[DFT-LDA] CaCdSn2O6 in R3: mean electron mass = 0.24 electron masses